According to r2SCAN+rVV10, triclinic C16H13NO2 (#2) has an avg. Bader charge (C) of 0.17 e, an avg. Bader charge (H) of 0.06 e, an avg. Bader charge (O) of -1.12 e and an avg. Bader charge (N) of -1.21 e.
According to DFT-r2SCAN, tetragonal MgTiPd2Bi2 (#122) has an avg. Bader charge (Mg) of 1.60 e, an avg. Bader charge (Ti) of 1.44 e, an avg. Bader charge (Pd) of -1.21 e and an avg. Bader charge (Bi) of -0.31 e.
According to DFT-r2SCAN, trigonal KAgHfF6 (#149) has an avg. Bader charge (K) of 0.92 e, an avg. Bader charge (Ag) of 0.80 e, an avg. Bader charge (Hf) of 2.90 e and an avg. Bader charge (F) of -0.77 e.
According to r2SCAN+U, monoclinic Ba2CaCuMo2F14 (#15) has an avg. Bader charge (Ba) of 1.77 e, an avg. Bader charge (Ca) of 1.70 e, an avg. Bader charge (Cu) of 1.39 e, an avg. Bader charge (Mo) of 2.16 e and an avg. Bader charge (F) of -0.78 e.
At the DFT-r2SCAN level, ScHf2Ru3 (P-3m1) shows an avg. Bader charge (Sc) of 1.53 e, an avg. Bader charge (Hf) of 1.54 e and an avg. Bader charge (Ru) of -1.54 e.
According to r2SCAN+U, orthorhombic Cu6NbO8 (#22) has an avg. Bader charge (Cu) of 1.05 e, an avg. Bader charge (Nb) of 2.88 e and an avg. Bader charge (O) of -1.14 e.
At the r2SCAN+rVV10 level, orthorhombic Ba2Ge2Te5 (#33) shows an avg. Bader charge (Ba) of 1.41 e, an avg. Bader charge (Ge) of 0.34 e and an avg. Bader charge (Te) of -0.70 e.
At the DFT-r2SCAN level, orthorhombic Ca3Ni2Sn2 (#57) shows an avg. Bader charge (Ca) of 1.33 e, an avg. Bader charge (Ni) of -0.80 e and an avg. Bader charge (Sn) of -1.20 e.
According to DFT-r2SCAN, hexagonal Y3Au2Cd3 (#189) has an avg. Bader charge (Y) of 1.70 e, an avg. Bader charge (Au) of -1.73 e and an avg. Bader charge (Cd) of -0.55 e.
According to DFT-r2SCAN, orthorhombic SrCu2SeS (#63) has an avg. Bader charge (Sr) of 1.50 e, an avg. Bader charge (Cu) of 0.35 e, an avg. Bader charge (Se) of -0.92 e and an avg. Bader charge (S) of -1.28 e.
According to DFT-r2SCAN, GaTi4Se8 (R-3m) has an avg. Bader charge (Ga) of 0.81 e, an avg. Bader charge (Ti) of 1.68 e and an avg. Bader charge (Se) of -0.94 e.
According to DFT-r2SCAN, monoclinic ScMo2Mn9 (#5) has an avg. Bader charge (Sc) of 1.56 e, an avg. Bader charge (Mo) of 0.06 e and an avg. Bader charge (Mn) of -0.19 e.
According to r2SCAN+rVV10, triclinic C17H11N3 (#2) has an avg. Bader charge (C) of 0.18 e, an avg. Bader charge (H) of 0.07 e and an avg. Bader charge (N) of -1.28 e.
At the r2SCAN+U level, Sm2NiMnO6 (P21/c) shows an avg. Bader charge (Sm) of 2.21 e, an avg. Bader charge (Ni) of 1.34 e, an avg. Bader charge (Mn) of 1.97 e and an avg. Bader charge (O) of -1.29 e.
According to r2SCAN+U, Na2CaPuF8 (I-4m2) has an avg. Bader charge (Na) of 0.91 e, an avg. Bader charge (Ca) of 1.70 e, an avg. Bader charge (Pu) of 2.79 e and an avg. Bader charge (F) of -0.79 e.
According to DFT-r2SCAN, hexagonal LaYZn2Ge2 (#194) has an avg. Bader charge (La) of 1.42 e, an avg. Bader charge (Y) of 1.70 e, an avg. Bader charge (Zn) of -0.30 e and an avg. Bader charge (Ge) of -1.26 e.